Compound; Symmetry; Case; Method; Remark; Result
ZnRuGa; Cmcm; -; MACE-MPA-0 (machine-learned potential); -; volume 14.2 Å³ per atom
Ti2WAl3; Cmmm; -; r²SCAN; -; "density of states within about 0.2 eV of the Fermi level 0.654 states/eV per atom; Drude plasma energy (mean over directions) 4.522 eV; resistivity times mean free path, ρλ (mean over directions) 11.14 10⁻¹⁶ Ω m²"
Ba2TiSnS6; Fm-3m; -; DFT-LDA; -; volume 22.6 Å³ per atom
VRuNi; P-6m2; -; GGA-PBEsol; -; lowest optical phonon at the zone centre (negative if imaginary) -129.1 cm⁻¹
Ba2CdBi2; Cmc21; -; HSE; -; volume 40.2 Å³ per atom
BaSr3SSe3; Pmmm; -; r²SCAN; -; formation energy -2.38 eV per atom
InAl2N3; P-3m1; at 6 GPa; PET-MAD-S 1.6 (machine-learned potential); -; volume 9.4 Å³ per atom
Pb2CdSnTe4; R-3m; -; PET-OMat-S (machine-learned potential); without LO-TO splitting; highest zone-center phonon frequency 122 cm⁻¹